Simulation summary

## Hf4SSe6Te in Cm, sheet, 1 layer
optB88-vdW results
remark: doubtful: it includes the strain energy of another functional's geometry
formation energy: -1.32 eV/atom

## BaFe₂Se₄ (barium iron selenide) in No. 87
DFT-r2SCAN results
remark: not the ground state; doubtful
formation energy: -0.69 eV/atom

## Ni₂SnTe₂ (nickel tin telluride) in No. 194, free-standing 2D crystal, 1L
MACE-MPA-0 (machine-learned potential) results
remark: doubtful: it includes the strain energy of another functional's geometry
formation energy: -0.22 eV/atom

## ZrTi₂C₃ (zirconium titanium carbide) in No. 139
DFT-HSE06 results
remark: doubtful: it includes the strain energy of another functional's geometry
formation energy: -0.93 eV/atom

## LiScI₄ (lithium scandium iodide) in No. 12
PET-MAD-S 1.6+D3(BJ) (machine-learned potential) results
formation energy: -1.67 eV/atom

## BaMg₂AuSi (barium magnesium gold silicide) in No. 107
WC results
remark: doubtful: it includes the strain energy of another functional's geometry
formation energy: -0.51 eV/atom

## La₈As₂PNS₃ in No. 12
DFT-PBEsol results
formation energy: -1.67 eV/atom

## intermetallic Y₂PdAuAl₄ in No. 38
DFT-HSE06 results
remark: doubtful: it includes the strain energy of another functional's geometry
formation energy: -0.86 eV/atom